AsNbSe4, sheet / DFT (PBE) (remark: doubtful) / E$_{vac}$ − E$_F$ 5.4 eV